DFT results

[r2SCAN+rVV10] La2O3(0001) (hexagonal, hydroxylated, 10.0 OH/nm²), band of the O-H stretch of weakly hydrogen-bonded OH bonded to three La (the lower in wavenumber of 2 such; one mode per cell) at the reacting site before the step O-H* + MoO2Cl2 → O-MoO2Cl* + HCl, cell area 1.2 nm² (remark: one of several forms of this termination): average bond length for the stretching mode = 0.966 Å, Cartesian interatomic force constant along the bond = 47.5 eV/Å², HB length (H...O) = 2.22 Å